First-principles data

At the r2SCAN+U level, LiMo₄O₂₂P₄ (space group P-1) shows a volume of 13.2 Å³ per atom. According to r2SCAN+U, sodium manganese silicate (Na₂MnSiO₄) (space group Pc) has an electron mass (along b) of 0.45 m_e and an electron mass (across that direction) of 0.47 m_e.